Simulation summary

[DFT (r2SCAN)] RuO2 [P42/mnm], interstitial P, under 1 bar of P2, if no compound forms (remark: not checked against measurements; run without spin, though r2SCAN would give the crystal moments; beyond the dilute limit, so only a formal value): log₁₀ ceq (dissolved P atoms per host atom, T = 100 °C) = 8.8, log₁₀ ceq (dissolved P atoms per host atom, T = 400 °C) = 2.5, log₁₀ ceq (dissolved P atoms per host atom, T = 800 °C) = -0.4
[PBEsol on rescaled r²SCAN geometries] Ti [P63/mmc], interstitial P, under 1 bar each of PH3 and H2, if no compound forms (remark: not checked against measurements; beyond the dilute limit, so only a formal value): log₁₀ ceq (dissolved P atoms per host atom, T = 100 °C) = 15.5, log₁₀ ceq (dissolved P atoms per host atom, T = 400 °C) = 8.8, log₁₀ ceq (dissolved P atoms per host atom, T = 800 °C) = 5.9
[r²SCAN+rVV10 on rescaled r²SCAN geometries] Ti2N [P4_2/mnm], P in an interstitial position, P on the N site with the host atom pushed off it, p(PH3) = p(H2) = 1 bar, assuming no compound formation (remark: not checked against measurements; the lowest interstitial has a host atom off its site, which may take a high barrier to reach; in the undisturbed crystal it would dissolve less, bind to vacancies more strongly and perhaps move faster; beyond the dilute limit, so only a formal value): log₁₀ ceq (dissolved P atoms per host atom, T = 800 °C) = -0.9